LiMn3O2F3 [P-4m2] | r2SCAN+U | formation energy per atom -2.48 eV per atom
Sn(SCN)2 [#2] | r2SCAN+rVV10 | formation energy per atom 0.12 eV per atom
Cu2PdCl4 [#64] | HSE06 | formation energy per atom -0.59 eV per atom
PbCuTeO4 [#9] | r2SCAN+rVV10 | formation energy per atom -1.07 eV per atom